electron-impact dissociative attachment of XeF₂ gas forming XeF and F⁻ was studied in B2GP-PLYP-D3(BJ)//ωB97X-D3(BJ) (remark: not checked against measurements), where its thermochemical reaction threshold ΔE(0 K) equals -1.02 eV.

(001)-oriented polar orthorhombic Hf₀.₅Zr₀.₅O₂ (space group Pca2_1) between short-circuited (110)-oriented molybdenum electrodes (8 cation planes thick, ordered alloy, bcc Mo strained to fit the film, abrupt single-domain model, polarization counted from cubic fluorite, with La in place of all the outermost cations and 1/2 O removed for each outermost cation at its top interface, at the top electrode) was studied in r²SCAN+rVV10 (remark: this method missed its lab check; includes any change in the interface's bonding), where its n-type SBH difference between polarization states (away from minus toward the electrode) equals 0.77 eV, its n-type SBH difference between polarization states (away from minus toward the electrode, scaled to large film thickness) equals 0.85 eV and its screening length λ_eff equals 0.069 Å.

Within LAK on r²SCAN geometries, a Zn atom (bonded to 4 O and 1 H; to 5 O without the defect; 1.75 Å from the defect) at interstitial H (charge -1; as H on metal; nearest metals Zn at 1.6 Å, Zn at 1.8 Å, Ga at 2.6 Å, Zn at 2.7 Å and In at 3.2 Å) in a-InGaZnO₄ (remark: such values missed their lab check; a learned potential made the glass; usually not the lowest form at this charge) is found to have a ⁶⁷Zn quadrupolar coupling constant C_Q of -15.3 MHz.

Within r²SCAN+rVV10, the reaction Si-O + H2 → Si-H + H-O of one molecule with one Si-O bond in Si₃₀C₁₀O₅₅H₃₀ model of organosilicate glass (SiCOH) with a methyl-to-silicon ratio of 1:3 (at one 1.63 Å bond picked for a low transition state, with the attacked Si bonded to 4 O, and the leaving O to 2 Si at an angle of 126° to the bond, in the product) (remark: the glass is a bond-switching model) is found to have a Si(attacked)–O(leaving) distance of 2.60 Å, a distance from the molecule-derived attacking H to the attacked Si site of 1.46 Å, an attacking hydrogen–transferred hydrogen separation of 2.19 Å and a distance between the leaving-group oxygen and the transferring hydrogen of 0.97 Å.

a gallium dangling bond back-bonded to three arsenic atoms near the interface of HfO₂ with the (110) surface of GaAs (1.0 Å into the GaAs from interface 2, the lower (110) face of GaAs against HfO2, total charge 0, reaction: Ga• + HF → Ga-F + H) was studied in r²SCAN (remark: one path at one site in one model; the released atom ends up bonded, not free; not checked against measurements), where its reaction energy equals -0.94 eV.

Ge_Hf in zircon-type hafnium silicate (charge 0, atom: Si with 4 O at 1.60 to 1.64 Å, 3.3 Å from the defect) was studied in HSE06 ΔSCF on r²SCAN geometries (remark: such values missed their lab check; the frozen core may make Si's shifts 10 to 20% too large), where its Si 2p core-level shift relative to the perfect crystal equals -0.52 eV.

a C dangling bond (backed by three C, a C on a Si site of the top layer) near the interface of SiO2 on the polar faces of 4H-SiC (model 4) (0.9 Å into the 4H-SiC from interface 1, the Si face, (0001), of 4H-SiC against SiO2, total charge 0, reaction: C-H + HF → C-F + H2) was studied in r²SCAN (remark: one path at one site in one model; an end point may not be fully relaxed; more than one step, with one saddle converged; a lower spin state wasn't relaxed; not checked against measurements), where its activation energy of the forward reaction equals 3.98 eV and its energy of the transition state relative to the final state equals 3.00 eV.

Within r²SCAN+rVV10//rev-vdW-DF2, Ta(CH3O) adsorbed on N-terminated ε-TaN(10-11) (remark: the same calculation in rev-vdW-DF2 missed its lab check) is found to have a formation energy referenced to solid Ta and gas-phase CH₄, H₂O and H₂ of 0.03 eV.

Within optB88-vdW//rev-vdW-DF2, the reaction MoO2Br2* + Al* → MoO2Br* + AlBr* on Mo(321) (remark: this method puts whole depositions too far uphill) is found to have a reaction energy with each species adsorbed separately of -0.18 eV.

Within transition-state theory on RPBE//r²SCAN+rVV10, the etch step CH3Cl(g) → CH3 (on 1 Pt) + Cl (on 3 Pt) (CH3Cl breaking its C-Cl bond) on Pt (111) surface, no adsorbates (1.07 nm² cell) (remark: not checked against measurements; its electronic state is in doubt) is found to have a log10(rate/s⁻¹) per free site, from the gas at 1 Torr and 25 °C of -25.4, a log10(rate/s⁻¹) per free site, from the gas at 1 Torr and 250 °C of -13.5 and a log10(rate/s⁻¹) per free site, from the gas at 1 Torr and 600 °C of -6.8.

Within rev-vdW-DF2, solid C8H12GeO8 (SMILES CC(=O)[O][Ge]([O]C(C)=O)([O]C(C)=O)[O]C(C)=O) (molecular crystal, space group P-421c, 2 formula units per primitive cell, hypothetical packing copied from the Si analogue) (remark: this method missed its lab check on differences between like compounds; melting and decomposition are ignored; this functional's sublimation energies depend on the pseudopotentials) is found to have a log10 of the 25 °C saturation vapor pressure in Pa of -3.8, a log10 of the 100 °C saturation vapor pressure in Pa of 0.1, a log10 of the 150 °C saturation vapor pressure in Pa of 2.0, a log10 of the 200 °C saturation vapor pressure in Pa of 3.4 and a sublimation point at 1 Torr of 427 K.

Within RPBE at r²SCAN's lattice, Bi on Si's site next to interstitial Si in diamond cubic Si [Fd-3m] (charge +1, Cs symmetry) is found to have a mean separation of the defect's silicon atom from 3 neighbouring silicon atoms in a cell of 64 lattice sites sampled at one k-point of 2.484 Å.

Be₂Hf [P6/mmm] (r2SCAN structure) was studied in PBEsol + Boltzmann transport with a constant relaxation time (remark: the same calculation in r2SCAN missed its lab check on Hall coefficients for a constant mean free path; the lattice has imaginary phonons at 295 K in one or more functionals), where its ordinary Hall coefficient for B ∥ a and ωcτ ≪ 1 at 295 K (RH < 0 for electrons) equals 0.687 ×10⁻¹⁰ m³/C, its initial slope dρ_H/dB of the ordinary Hall resistivity at 295 K for B ∥ c (negative if electron-like) equals 3.59 ×10⁻¹⁰ m³/C and its direction-averaged ordinary low-field Hall coefficient RH at 295 K (negative for electrons) equals 1.66 ×10⁻¹⁰ m³/C.

Within r²SCAN+rVV10, the etch step (*O)3Si(CF3) + H2O(g) → (*O)3Si(OH) + CHF3(g) (H2O replacing CF3) on hydroxylated (101) face of α-cristobalite (SiO₂) bearing 4.9 Q³ silanols per nm² (1.63 nm² cell) (remark: charges from the smooth valence density) is found to have a transition-state Bader charge q of the reacting silicon atom of 3.22 e, a transition-state Bader charge q of the reacting carbon atom of 1.29 e, a transition-state Bader charge q of the reacting oxygen atom of -1.48 e and a transition-state Bader charge q of the reacting hydrogen atom of 0.67 e.

Within ωB97M-V without VV10//ωB97X-D3(BJ), gaseous GeMeCl3 (name: trichloro(methyl)germane) is found to have a dipole moment of 2.66 D.

Within r²SCAN, the (V_N–Sc_Ga) defect complex in wurtzite gallium nitride [P6₃mc] (net spin 0 μB at charge +1 and 1 μB at charge 0) (remark: such values missed their lab check) is found to have an emission FWHM at 0 K for hole capture in charge state 0 of 0.38 eV.